Calculations on ZrCuIn5 (space group P4/mmm) with mBEEF yield a density of states within about 0.2 eV of the Fermi level of 0.433 states/eV per atom.

With optB88-vdW, we obtain for TiMo5 (space group Cmmm) a density of states within about 0.2 eV of the Fermi level of 0.603 states/eV per atom.

Calculations on La2Cr4SiGe3C2 (space group I4mm) with r2SCAN (remark: doubtful: the cells may be in different spin or electronic states, so their differences needn't come from the stated change) yield a highest zone-centre vibration of the computed cell of 586.0 cm⁻¹.

Calculations on LiAg4H5 (space group I4/m) with PBEsol yield a volume of 10 Å³ per atom.

Calculations on BaLuTe2 (space group R-3m) (on the lattice of BaLaTe2) with PBEsol yield a resistivity from phonons at 300 K (in the basal plane) of 34.07 μΩ cm, a resistivity from phonons at 300 K (along c) of 44.10 μΩ cm, an electron-phonon coupling constant λ of 0.345 and an electrons' mean free path at 300 K of 6.507 nm.

Calculations on ordered Sn0.1Ge0.2Si0.7 (space group R3m) with PET-OMat-S (machine-learned potential) yield an elastic constant C44 of 43.05 GPa, a Poisson's ratio (Hill average) of 0.222, a Vickers hardness (empirical estimate) of 7.376 GPa, a longitudinal speed of sound in a polycrystal of 6.324 km/s, a transverse speed of sound in a polycrystal of 3.782 km/s and an elastic Debye temperature of 442.1 K.

Calculations on GaAs (gallium monoarsenide) (space group P42/mnm) with HSE06 yield a theoretical band gap of 1.3 eV. In experiments on GaAs (zincblende, F-43m), the band gap is 1.43 eV.

Calculations on CoMoN2 (space group P63mc) with AM05 (remark: doubtful: it includes the strain energy of another functional's geometry) yield an energy of formation of -0.4 eV per atom.

Calculations on W3Pt (space group P2/m) with r2SCAN yield a theoretical band gap of 0.0 eV.

Calculations on ZrNiAs (space group P63/mmc) with PET-OMat-S (machine-learned potential) yield a lowest optical phonon at the zone centre (negative if imaginary) of 95.64 cm⁻¹.

Calculations on CrW3Cu4Al4 (space group I4mm) with BEEF-vdW yield an energy of formation of -0.1 eV per atom.

Calculations on beta-MoGe2 (space group I4/mmm) (+1.6% uniaxial strain along [001]) with SevenNet-0 (machine-learned potential) yield an energy relative to the unstrained cell of 2.098 meV/atom and a uniaxial stress, positive in tension of 2.634 GPa.

With PBEsol, we obtain for VCoSi (space group F-43m) a highest zone-centre vibration of the computed cell of 414.0 cm⁻¹.

Calculations on Ca2Ir (space group Fm-3m) with LDA yield an energy of formation of -0.2 eV per atom.

Calculations on Be2Nb (space group P6/mmm) with PET-MAD-S 1.6 (machine-learned potential) yield a volume of 12 Å³ per atom.

With r2SCAN, we obtain for La2PdCuZn4 (space group Amm2) a theoretical band gap of 0.0 eV.

Calculations on MgCd2SeTe2 (space group Cm) (at 8 GPa) with GW (G0W0@r²SCAN) yield a theoretical smallest direct gap of 2.665 eV.

With rigid-ion Morse (force field), we obtain for GdCuO2 (space group P63/mmc) (at 4.5 GPa) (remark: doubtful: it relaxed to a cell whose proportions differ from the given one's by over 8%; without LO-TO splitting) a top optical phonon of 831 cm⁻¹.

Calculations on LiScIrP (space group F-43m) with HSEsol yield a theoretical smallest direct gap of 0.760 eV.

Calculations on Ga2AlAs3 (space group P3m1) with HSE06 yield a theoretical band gap of 1.7 eV.

With MACE-MPA-0 (machine-learned potential), we obtain for CaPd2PSi (space group I4mm) a volume of 17 Å³ per atom.

With r²SCAN+D3(BJ)-ATM, we obtain for Na2CdSnSe4 (space group I-4) (on the lattice of Na2CdSnS4) a mean electronic relative permittivity of 4.960, a long-wavelength refractive index (mean over directions) of 2.227 and a birefringence (extraordinary less ordinary index) of 0.033.

Calculations on Al2In2P3Sb (space group Pmm2) with rSCAN (remark: doubtful: it includes the strain energy of another functional's geometry) yield an energy of formation of -0.4 eV per atom.

Calculations on InNbO4 (indium orthoniobate) (space group I41/a) (on the lattice of BiNbO4) with HSE06 yield a theoretical band gap of 3.5 eV.